Computed values

Ru2NiPdP2 (P-4m2)
functional: DFT (LDA)
ΔE_mix vs. F4̄3m RuPdP and F4̄3m RuNiP: 18.55 meV atom⁻¹